Computed values

* LaGaGe [P-6m2]: MACE-MPA-0 (machine-learned potential) lowest optical phonon frequency at Γ (imaginary shown as negative) -76.91 cm⁻¹
* layered alpha-AlLiO2, +1.2% biaxial strain in the (0001) plane: rigid-ion Morse (force field) E(ε) − E(0) 3.624 meV atom⁻¹, average of the two in-plane principal stresses (tension taken as positive) 5.967 GPa